Calculated properties

compound  symmetry  system  functional  remark  result
cubic VC (vanadium carbide)  Fm-3m, #225  diffusion of interstitial O, lowest-energy state has O occupying a C site with that C displaced, partial pressures of H₂O and H₂ both 1 bar, assuming dilute solution and no compound  PBEsol + harmonic transition-state theory on rescaled r2SCAN geometries and vibrations  not checked against measurements; run without spin, though r2SCAN would give the crystal moments; a lower path may have been missed  log10 P (permeability in atoms/m/s, T = 100 °C) -66.9; log10 P (permeability in atoms/m/s, T = 400 °C) -27.6; log10 P (permeability in atoms/m/s, T = 800 °C) -9.3
a regular Ge-Ge bond with added H near the interface of nitrided GeO2 on Ge(001)  -  1.1 Å into the Ge from interface 2  DFT-HSE06  one site in one model; the passivant doesn't stay bonded at the defect; the defect moves or rebonds away from this site; its depth differs with its charge; not checked against measurements  BE relative to gas-phase atomic H (E_C − E_F = 0 in Ge, positive = favorable binding) 2.21 eV
bare tetragonal SrTiO3(001), SrO-ended  -  ordered monolayer of the amine C12H27N (R-NH2 → RNH2*, R = dodecyl), 3.3 molecules per square nanometre, with 1 in the computational cell  rev-vdW-DF2  this kind of calculation missed its lab check  d_SAM (top uncoated-surface atom to top adsorbate atom, excl. H) 10.8 Å
CH₂CHCCH(ads) → CH₂CHCC(ads) + H(ads) on C54-TiSi₂(131) (Si/Ti termination, a < b < c)  -  -  optB88-vdW//rev-vdW-DF2  not checked against measurements  surface reaction energy ΔE, each adsorbate in its own cell 0.31 eV
the gas-phase reaction CoCp2 + C6H5OH → Co(OC6H5)Cp + CpH  -  second reactant: a molecular model of a phenolic hydroxyl; surface modeled: an oxidised carbon mask, or a resist  PW6B95-D3(BJ)//ωB97X-D3(BJ)  not checked against measurements; the saddle lies below the separated products  quartet-path enthalpy barrier at 298 K measured from the separated reactants 67.8 kJ mol⁻¹
lone Si ad-atom on Rh(111)  -  -  r2SCAN+rVV10  this method missed its lab check on barriers; the slab's magnetism may be an artefact  adatom migration barrier for hopping in the most favourable direction 0.341 eV
interstitial O near the interface of amorphous Al2O3 on amorphous InGa3Zn2O8  -  5.8 Å into the amorphous InGa3Zn2O8 from interface 1, bonded to 1 O at charge +2, bonded to 1 Ga + 2 In + 1 Zn at charge -2  DFT-HSE06  one site in one model; a metastable level; the defect moves or rebonds away from this site; its depth differs with its charge; this method missed its lab check  ε_vert(-1→-2) − E_VBM(a-InGa₃Zn₂O₈) 2.39 eV; Franck-Condon shift in the final state of the -1 → -2 charge transition 1.36 eV; ΔQ between the relaxed geometries of charge states -1 and -2 4.5 amu^½ Å
single W adatom on one layer of pseudomorphic Pd on Cu(100)  -  -  RPBE  the same calculation in r2SCAN+rVV10 missed its lab check on metal adatoms; the adatom is metastable, as it's lower once it enters or rearranges the surface; the adatom is partly embedded, or the surface buckles under it; the added element's arrangement is assumed  adatom binding energy relative to the free atom (negative = bound) -4.698 eV
low-cristobalite SiO₂(101) carrying 4.9 single (Q³) SiOH groups per 100 Å²  -  reaction O-SiMe(OMe)2* + H2O → O-SiMe(OH)(OMe)* + MeOH (co-reactant's ligand exchange; following O-H* + SiMe(OMe)3 → O-SiMe(OMe)2* + MeOH; the grafted Si is bonded to one O of the surface), 1.63 nm² surface cell  transition-state theory on rev-vdW-DF2//r2SCAN+rVV10  r2SCAN+rVV10 missed its lab check on barriers; a higher saddle may lie on the way  log10 of the first-order rate constant in s⁻¹ for barrier crossing from the adsorbed state at 300 °C 1.9; log10 of the first-order rate constant in s⁻¹ for barrier crossing from the adsorbed state at 400 °C 3.2
tetragonal TiAl (titanium aluminide)  P4/mmm, #123  L1_0, shear on (001) along [100] with the remaining stress components relaxed to zero  DFT-r2SCAN  run without spin, though a magnetic state lies lower at the highest stress; past the first instability in r2SCAN  bond distance r_Ti–Al (bond with the largest elongation, shear strain 21%) 3.288 Å; bond distance r_Ti–Al (bond with the largest elongation, shear strain 22%) 3.319 Å; bond distance r_Ti–Al (bond with the largest elongation, shear strain 22.8%) 3.343 Å; bond distance r_Ti–Al (bond with the largest elongation, shear strain 23.6%) 3.375 Å
gas-phase ligand exchange MnCp2 + AlH3 → MnHCp + AlH2Cp  -  -  collision-limit rate theory on PBE0-D3(BJ)//ωB97X-D3(BJ)  not checked against measurements; no saddle was found, and the real rate may be far lower; a ground state's spin is unsure  log10 rate constant (upper bound, cm3 molecule-1 s-1, 100 °C, high-P limit) -11.2; log10 rate constant (upper bound, cm3 molecule-1 s-1, 200 °C, high-P limit) -10.5; log10 rate constant (upper bound, cm3 molecule-1 s-1, 300 °C, high-P limit) -10.0; log10 rate constant (upper bound, cm3 molecule-1 s-1, 400 °C, high-P limit) -9.7
nitrided SiO₂ on the 4H-SiC{0001} faces  -  C atom (bonded to 1 H at 1.09 Å and 3 Si at 1.87 to 1.88 Å; bonded to the added H; 3.4 Å into the 4H-SiC from the interface at the C face (000-1) of 4H-SiC) at interstitial H (charge +1; 2.3 Å into the 4H-SiC from the interface at the C face (000-1) of 4H-SiC) in a stack  r2SCAN ΔSCF on HSE06 geometries  atoms' shifts narrowly missed their lab check; one small model of the interface  ΔE_B(C 1s) relative to the same atom in the defect-free system 0.41 eV
the reaction Rh(C2H4)2* → Rh(C2H4)* + C2H4* on Al/Rh-terminated RhAl(110) precovered with 11.9 Al per nm²  -  1.01 nm² cell  harmonic transition-state theory on RPBE//rev-vdW-DF2  -  log10 k_f(200 °C) in s⁻¹ 3.8; log10 k_f(300 °C) in s⁻¹ 5.1; log10 k_f(400 °C) in s⁻¹ 6.1; log10 of the backward rate constant in site⁻¹ s⁻¹ at 300 °C and unit coverages -1.2
amorphous In-Ga-Zn-O (In:Ga:Zn = 1:4:1)  -  O atom (bonded to 3 Ga; 2.74 Å from the defect) at interstitial H (charge -1; as a hydroxyl; nearest metals Ga at 2.5 Å, Ga at 2.6 Å, In at 2.8 Å, Ga at 2.8 Å and Ga at 3.6 Å)  DFT-r2SCAN  such values missed their lab check; a learned potential made the glass; metals trap two of the electrons, and in HSE06 such forms are almost never as stable as charge +1  ¹⁷O C_Q 5.12 MHz; EFG tensor asymmetry 0.31
reaction in water in which H₂O₂, acting with NH₃, oxidizes the Ge–Si bond of Ge(SiH₃)(OH)₂-SiH₃ (a molecular model of SiGe)  -  3 additional explicit water molecules, 1 M preassociated etchant, stepwise oxidation  LC-ωPBE-D3(BJ)/SMD//B3LYP-D4  this method missed its lab check; ωB97M-V's barriers for Ge and SiGe are far above those from measured etch rates  Gibbs free energy barrier at 25 °C (largest rise from the reactants or any preceding minimum) 79.0 kJ mol⁻¹; lg(k/s⁻¹) per bond from Eyring theory at 25 °C and c(preassociated etchant) = 1 mol/L -1.0
fluorinated monoclinic ZrO₂(-111) surface at a F coverage of 18.0 nm⁻²  -  reaction Zr(py)* + 4 F* → Zr vacancy + ZrF4(py)(g) (py = pyridine) at a top Zr atom (originally bonded to 6 F; already out on the surface, 6.4 Å from its lattice site), 1.33 nm² cell of a rebuilt version of the surface  RPBE//r2SCAN+rVV10  not checked against measurements; includes a rearrangement of the surface; the surface has many rebuilt forms, and lower ones may exist; the surface is metastable, as it has a lower form  etch product desorption energy 0.47 eV
a-InGaO (In:Ga = 2:1)  -  Ga atom (bonded to 4 O at 1.79 to 1.95 Å), undefected host, quenched structure no. 7  r2SCAN with semicore states  such values missed their lab check; a learned potential made the glass  gallium-71 quadrupolar coupling C_Q 26.7 MHz
amorphous Ga-Zn oxide (Ga:Zn = 5:1)  -  O atom (neighbours Ga at 1.87 Å (which has 4 O), Ga at 1.88 Å (5 O), Ga at 1.98 Å (4 O); 2.66 Å from the defect) at interstitial H (charge -1; as H on metal; nearest metals Ga at 1.5 Å, Ga at 2.4 Å, Ga at 2.6 Å, Ga at 3.0 Å and Ga at 3.1 Å)  DFT-r2SCAN  not checked against measurements; a learned potential made the glass; usually not the lowest form at this charge; without the cell's charged background, about 0.2 eV higher per unit of positive charge; with the core hole its sign may differ  O 1s binding energy shift without final-state effects, relative to the O average in the defect-free film -0.50 eV; O 1s binding energy shift without final-state effects, relative to the same atom in the absence of the defect -0.46 eV
HfSiO4  I41/amd  La on Hf's site next to P on Si's site, in its lowest form at each charge  DFT-HSE06  not checked against measurements  (+1/0) donor level above the valence band 0.09 eV; pressure coefficient of the energy separation from the VBM up to the (+1/0) level 7 meV/GPa; pressure dependence of the (+1/0) level depth below E_C, d(E_C − E_T)/dP 18 meV/GPa
ethanoic acid adsorbed on the clean (110) face of InAs  -  molecular adsorption, coverage 0.64 nm⁻²  r2SCAN+rVV10 in VASP  this method missed its lab check  energy of adsorption, negative when adsorption is favorable -1.03 eV
CF2 adsorbed on Si(100)-(2×1), with one Br on each dimer atom  -  coverage 0.85 per nm², intact  HSE06-D3//r2SCAN+rVV10  not checked against measurements; at best metastable, as a reacted form is lower in r2SCAN+rVV10  energy of adsorption, negative when adsorption is favorable -0.12 eV
gas-phase protolysis Ru(Me-amd)2(CO)2 + HCl → Ru(Me-amd)Cl(CO)2 + HMe-amd  -  HMe-amd: N,N'-dimethylacetamidine, Me-amd: N,N'-dimethylacetamidinate  PW6B95-D3(BJ) on a saddle from the learned potential OrbMol-v2  not checked against measurements; DFT didn't confirm this saddle  TS electronic energy relative to the isolated reactants (singlet surface, step 1 of 2) -12.1 kJ mol⁻¹
the reaction HCN* → CH* + N* on Al-terminated D023-ZrAl3(110)  -  -  rev-vdW-DF2  -  C-N bond length in the transition state (breaking bond) 2.01 Å; transition-state imaginary-mode wavenumber with immobile slab atoms, sign dropped 392 cm-1; Bader charge on the adsorbate in the transition state (net) -3.10 e; change in forward activation energy on including zero-point energy -0.05 eV
reactant complex of the gas-phase oxidative addition Rh(C2H4)2(acac) + PH3 → RhH(C2H4)2(acac)(PH2)  -  singlet; acac: acetylacetonate  r2SCAN-D4//ωB97X-D3(BJ)  not checked against measurements  ΔH_298 with respect to the isolated reactants -59.4 kJ mol⁻¹
sapphire (alumina)  -  Nb-for-Al substitution (NbAl), charge +1, spin 1/2, about C1 symmetry, nucleus: O with 3 Al at 1.86 to 1.99 Å and 1 Nb at 2.01 Å, 2.01 Å from the atom with the most spin  DD-PBE0 on HSE06 geometries  the sign means little, as η is near 1  C_Q(¹⁷O) 2.57 MHz
a single Mn adatom on Zn(0001)  -  -  r2SCAN+rVV10  this method missed its lab check on barriers; functionals disagree on its spin  adatom migration barrier for hopping in the most favourable direction 0.014 eV
gas-phase ion-pair dissociation e⁻ + BCl₂(NC₄H₈) → BCl(NC₄H₈)⁺ + Cl⁻ + e⁻  -  ligand: pyrrolidino  CCSD(T)//ωB97X-D3(BJ)  not checked against measurements  thermochemical reaction threshold ΔE(0 K) 7.90 eV
gaseous AsMe2(OSiMe3)  -  name: dimethyl(trimethylsiloxy)arsine  binary-encounter-Bethe (BEB) theory on G0W0 levels//ωB97X-D3(BJ)  not checked against measurements  total electron impact ionisation cross-section at 10 eV 0.220 Å²; total electron impact ionisation cross-section at 12 eV 1.07 Å²; total electron impact ionisation cross-section at 15 eV 3.55 Å²; total electron impact ionisation cross-section at 20 eV 9.57 Å²; total electron impact ionisation cross-section at 30 eV 17.9 Å²; total electron impact ionisation cross-section at 50 eV 24.2 Å²
GaN  P63mc  Fe on Ga's site at the perfect basal screw dislocation, Burgers vector 1/3⟨11-20⟩, line along ⟨11-20⟩, core structure: shuffle set, in the middle of a six-membered ring, one defect per 12.7 Å of line  HSE06 on r2SCAN geometries  the same calculation in r2SCAN missed its lab check in Si  dislocation binding energy for a Fermi level 0.16 eV above the valence band maximum, positive if attractive 0.65 eV; dislocation binding energy for a Fermi level 2.98 eV above the valence band maximum, positive if attractive 1.00 eV
Cl-terminated Si₀.₅Ge₀.₅(100)-(2×1) (one Cl per dimer atom)  -  one impact of a neutral 50 eV Ar atom, impact at θ_i = 75°, aimed 1.96 Å off Cl lying 2.0 Å above the top and 1.78 Å off Cl lying 1.9 Å above the top, slab held at 0 K, depths counted downward from the highest host atom, negative above it  r2SCAN molecular dynamics  one trajectory, not a mean  shortest projectile–atom distance in the 25.9 fs snapshot 3.06 Å; shortest projectile–atom distance in the 30.1 fs snapshot 2.59 Å; shortest projectile–atom distance in the 39.4 fs snapshot 2.08 Å; shortest projectile–atom distance in the 51.4 fs snapshot 2.72 Å; shortest projectile–atom distance in the 81.6 fs snapshot 2.91 Å; shortest projectile–atom distance in the 112 fs snapshot 2.96 Å
tetragonal Zn₂SnO₄ (zinc orthostannate)  P4₁22, #91  Ar interstitial (Arᵢ)  DFT-HSE06  the carriers may be the host's own; a lower state may be missing; the guest may have taken a host atom's site; the host's gap may be too narrow; this method missed its lab check  (+2/0) transition level above the valence band 1.69 eV; (+2/0) transition level below the conduction band 1.62 eV
amorphous-phase Ga₂O₃  -  Ga atom (bonded to 4 O; 3.74 Å from the defect) at an O vacancy (charge 0; the missing O was bonded to 3 Ga; nearest metals Ga at 1.6 Å, Ga at 1.6 Å, Ga at 2.7 Å, Ga at 3.1 Å and Ga at 3.6 Å)  HSE06 on r2SCAN geometries  such values missed their lab check; a learned potential made the glass  gallium-71 quadrupolar coupling C_Q -10.4 MHz